Computed values

formula	system	theory	Q<sub>Bader</sub>(Ho), mean [e]	Q<sub>Bader</sub>(Zr), mean [e]	Q<sub>Bader</sub>(O), mean [e]
P21/c monoclinic phase of ZrO<sub>2</sub> with Ho dopants at 12.5% of cation sites and charge-neutralizing O vacancies at 3.12% of sites	stress-free, one quasi-random Zr28Ho4O62 cell	r2SCAN+rVV10	2.20	2.67	-1.35